rhombohedral MoS$_2$ by PBEsol+DMFT → long-time d-shell moment in the paramagnet (maximum over sites) 0.011 Bohr magnetons, maximum short-time (τ = 0) d-shell moment 1.725 Bohr magnetons
Ta$_3$Ti$_2$CN$_4$ (space group P-6m2) by PBEsol+DMFT → long-time d-shell moment in the paramagnet (maximum over sites) 0.189 Bohr magnetons, maximum short-time (τ = 0) d-shell moment 1.468 Bohr magnetons, QP mass enhancement 1.191
Ti$_3$Pt$_2$PdIn$_2$Al (space group Amm2) by PBEsol+DMFT → long-time d-shell moment in the paramagnet (maximum over sites) 0.345 Bohr magnetons, maximum short-time (τ = 0) d-shell moment 1.648 Bohr magnetons, QP mass enhancement 1.363
VMnGa$_2$ (space group F-43m) by PBEsol+DMFT → long-time d-shell moment in the paramagnet (maximum over sites) 0.318 Bohr magnetons, maximum short-time (τ = 0) d-shell moment 2.088 Bohr magnetons, QP mass enhancement 1.351
V$_3$Te$_4$ (space group P6$_3$/m) by PBEsol+DMFT → long-time d-shell moment in the paramagnet (maximum over sites) 0.925 Bohr magnetons, maximum short-time (τ = 0) d-shell moment 2.139 Bohr magnetons, QP mass enhancement 2.015
Ti$_3$Te$_4$ (space group R-3m) by PBEsol+DMFT → long-time d-shell moment in the paramagnet (maximum over sites) 1.329 Bohr magnetons, maximum short-time (τ = 0) d-shell moment 2.011 Bohr magnetons, QP mass enhancement 1.920
V$_3$W$_5$ (space group Im-3m) by PBEsol+DMFT → long-time d-shell moment in the paramagnet (maximum over sites) 0.080 Bohr magnetons, maximum short-time (τ = 0) d-shell moment 1.780 Bohr magnetons, QP mass enhancement 1.091
TaPd (space group P4/nmm), -1.6% [100] uniaxial strain by PBEsol+DMFT → long-time d-shell moment in the paramagnet (maximum over sites) 0.000 Bohr magnetons, maximum short-time (τ = 0) d-shell moment 0.820 Bohr magnetons, QP mass enhancement 1.007
hcp Ru by PBEsol+DMFT → long-time d-shell moment in the paramagnet (maximum over sites) 0.089 Bohr magnetons, maximum short-time (τ = 0) d-shell moment 1.585 Bohr magnetons, QP mass enhancement 1.188
ZrV$_5$Ga$_2$N$_2$ (space group Amm2) by PBEsol+DMFT → long-time d-shell moment in the paramagnet (maximum over sites) 0.338 Bohr magnetons, maximum short-time (τ = 0) d-shell moment 1.886 Bohr magnetons, QP mass enhancement 1.374
Pt$_2$PdGe (space group Fmmm) by PBEsol+DMFT → long-time d-shell moment in the paramagnet (maximum over sites) 0.000 Bohr magnetons, maximum short-time (τ = 0) d-shell moment 0.758 Bohr magnetons, QP mass enhancement 1.012
FeB (space group Cmcm), sheared by +4.5% between the [100] and [001] axes by PBEsol+DMFT → long-time d-shell moment in the paramagnet (maximum over sites) 0.982 Bohr magnetons, maximum short-time (τ = 0) d-shell moment 1.925 Bohr magnetons, QP mass enhancement 2.735
Sc3TiCu4 (space group P4/mmm) by PBEsol+DMFT → long-time d-shell moment in the paramagnet (maximum over sites) 0.555 Bohr magnetons, maximum short-time (τ = 0) d-shell moment 1.728 Bohr magnetons, QP mass enhancement 1.252
Pt$_2$Pd$_2$Zn (space group Immm) by PBEsol+DMFT → long-time d-shell moment in the paramagnet (maximum over sites) 0.059 Bohr magnetons, maximum short-time (τ = 0) d-shell moment 0.697 Bohr magnetons, QP mass enhancement 1.053
Ti$_2$Sn (space group I4/mmm) by PBEsol+DMFT → long-time d-shell moment in the paramagnet (maximum over sites) 0.170 Bohr magnetons, maximum short-time (τ = 0) d-shell moment 1.679 Bohr magnetons, QP mass enhancement 1.219
ZrCo$_4$Cu (space group F-43m) by PBEsol+DMFT → long-time d-shell moment in the paramagnet (maximum over sites) 0.520 Bohr magnetons, maximum short-time (τ = 0) d-shell moment 1.503 Bohr magnetons, QP mass enhancement 1.857
Ni$_5$AlAs (space group P4/mmm) by PBEsol+DMFT → long-time d-shell moment in the paramagnet (maximum over sites) 0.018 Bohr magnetons, maximum short-time (τ = 0) d-shell moment 0.990 Bohr magnetons, QP mass enhancement 1.340
Y$_2$NiZn (space group Amm2) by PBEsol+DMFT → long-time d-shell moment in the paramagnet (maximum over sites) 0.044 Bohr magnetons, maximum short-time (τ = 0) d-shell moment 1.004 Bohr magnetons, QP mass enhancement 1.044
Mn$_5$Al$_2$ (space group R-3m) by PBEsol+DMFT → long-time d-shell moment in the paramagnet (maximum over sites) 2.009 Bohr magnetons, maximum short-time (τ = 0) d-shell moment 2.646 Bohr magnetons
ZrVGe (space group I4/mmm) by PBEsol+DMFT → long-time d-shell moment in the paramagnet (maximum over sites) 0.233 Bohr magnetons, maximum short-time (τ = 0) d-shell moment 1.880 Bohr magnetons, QP mass enhancement 1.234
half-Heusler TiIrAs by PBEsol+DMFT → long-time d-shell moment in the paramagnet (maximum over sites) 0.000 Bohr magnetons, maximum short-time (τ = 0) d-shell moment 1.540 Bohr magnetons
BaVNiSb$_2$ (space group I-4m2) by PBEsol+DMFT → long-time d-shell moment in the paramagnet (maximum over sites) 1.617 Bohr magnetons, maximum short-time (τ = 0) d-shell moment 2.492 Bohr magnetons, QP mass enhancement 2.886
TaRu$_5$Si$_4$ (space group P4/mmm), at 8 GPa by PBEsol+DMFT → long-time d-shell moment in the paramagnet (maximum over sites) 0.041 Bohr magnetons, maximum short-time (τ = 0) d-shell moment 1.432 Bohr magnetons, QP mass enhancement 1.058
MnB$_2$ (space group Cmmm) by PBEsol+DMFT (remark: not the ground state) → long-time d-shell moment in the paramagnet (maximum over sites) 1.883 Bohr magnetons, maximum short-time (τ = 0) d-shell moment 2.549 Bohr magnetons
TiMo$_2$Ru (space group F-43m), at 9 GPa by PBEsol+DMFT → long-time d-shell moment in the paramagnet (maximum over sites) 0.058 Bohr magnetons, maximum short-time (τ = 0) d-shell moment 1.759 Bohr magnetons, QP mass enhancement 1.107
RhAl$_3$ (space group Pm-3n) by PBEsol+DMFT → long-time d-shell moment in the paramagnet (maximum over sites) 0.040 Bohr magnetons, maximum short-time (τ = 0) d-shell moment 1.147 Bohr magnetons, QP mass enhancement 1.041
HfRuBr$_6$ (space group P-31m) by PBEsol+DMFT → long-time d-shell moment in the paramagnet (maximum over sites) 0.035 Bohr magnetons, maximum short-time (τ = 0) d-shell moment 1.145 Bohr magnetons
TiCoBi (space group F-43m) by PBEsol+DMFT → long-time d-shell moment in the paramagnet (maximum over sites) 0.042 Bohr magnetons, maximum short-time (τ = 0) d-shell moment 1.635 Bohr magnetons
RhNiSb (space group P4/nmm) by PBEsol+DMFT → long-time d-shell moment in the paramagnet (maximum over sites) 0.043 Bohr magnetons, maximum short-time (τ = 0) d-shell moment 1.131 Bohr magnetons, QP mass enhancement 1.188
TaRhIrAl (space group Pmmm) by PBEsol+DMFT → long-time d-shell moment in the paramagnet (maximum over sites) 0.062 Bohr magnetons, maximum short-time (τ = 0) d-shell moment 1.222 Bohr magnetons, QP mass enhancement 1.030
Tl$_2$PdCl$_3$Br (space group Amm2) by PBEsol+DMFT → long-time d-shell moment in the paramagnet (maximum over sites) 0.000 Bohr magnetons, maximum short-time (τ = 0) d-shell moment 0.807 Bohr magnetons
CaMn$_2$P$_2$ (space group P-3m1), +0.75% [0001] uniaxial strain by PBEsol+DMFT → long-time d-shell moment in the paramagnet (maximum over sites) 2.943 Bohr magnetons, maximum short-time (τ = 0) d-shell moment 3.257 Bohr magnetons